{"formula": "monoclinic HfO2", "sg": "P21/c", "case": "S on O's site next to Zr on Hf's site, charge +2, on the O site with 3 Hf at 2.04 to 2.14 Å", "xc": "DFT-r2SCAN", "remark": "such values missed their lab check, which had only other elements", "initial-state Hf 4f binding-energy shift from the perfect crystal (one atom 2.9 Å from the defect's centre) [eV]": 0.56, "initial-state Hf 4f binding-energy shift from the perfect crystal (one atom 3.0 Å from the defect's centre) [eV]": 0.45, "initial-state Hf 4f binding-energy shift from the perfect crystal (one atom 3.2 Å from the defect's centre) [eV]": 0.55}